DFT results

We ran HSE06 on YRhSb in F-43m and found that its density of states within about 0.4 eV of the Fermi level is 0.707 states/eV per atom.
We ran r2SCAN+SOC on CuLaMgZn in No. 216 and found that its density of states within about 0.4 eV of the Fermi level is 0.526 states/eV per atom.
When C$_4$Ga$_4$Mn$_2$MoTa$_5$ in No. 156 (intermediate pair) is calculated with HSE06, the density of states within about 0.4 eV of the Fermi level is 0.300 states/eV per atom, the spin polarisation near the Fermi level is -18.72 %, the net spin moment of the cell is 11.27 μB and the largest spin moment on one atom is 2.977 μB.
We ran MS-B86bl on O$_2$Sc$_5$ in No. 2 and found that its density of states within about 0.4 eV of the Fermi level is 0.996 states/eV per atom.